Simulation summary

According to r2SCAN + SOC, orthorhombic Ca2HgAs2 (Cmc21) has a valence split off energy of 0.25 eV, a valence spin splitting of 0.00 meV, a valence spin splitting coefficient α of 0.26 eV Å, a conduction spin splitting of 0.00 meV and a conduction spin splitting coefficient α of 0.10 eV Å.
At the r2SCAN level, orthorhombic TiNbSi (Pnma) shows a unscreened plasma energy of free electrons of 3.03 eV, a least unscreened plasma energy over polarisations of 2.48 eV, a lowest plasmon of 19.22 eV, a sunlight absorbed by an opaque piece of 43 %, a daylight through a 10 nm film of 21 % and a width of hyperbolic range of 0.00 eV.